Calculations on the neutral N vacancy (site 2 of 4) in orthorhombic Sc$_5$In$_3$N$_8$ (space group Fmm2) (32-atom supercell) with DFT-r2SCAN yield an average outward displacement of the defect's nearest neighbors of 0.037 angstrom and a displacement d$_{max}$ of the most displaced host atom of 0.129 angstrom.

Calculations on a neutral In vacancy (10-fold site) in Au6AgIn2Sb (space group Cm) (30-atom cell) with DFT-r2SCAN yield an average outward displacement of the defect's nearest neighbors of -0.118 angstrom and a displacement d$_{max}$ of the most displaced host atom of 0.632 angstrom.

Calculations on a neutral Mn-on-Ge antisite in MnPt7Ge2Bi2 (space group I4/mmm) (24-atom cell) with DFT-r2SCAN yield an average outward displacement of the defect's nearest neighbors of 0.065 angstrom and a displacement d$_{max}$ of the most displaced host atom of 0.289 angstrom.

With DFT-r2SCAN, we obtain for the neutral Ca vacancy in monoclinic CaY$_2$HfP$_4$ (space group P2/m) (32-atom supercell) an average outward displacement of the defect's nearest neighbors of -0.033 angstrom and a displacement d$_{max}$ of the most displaced host atom of 0.068 angstrom.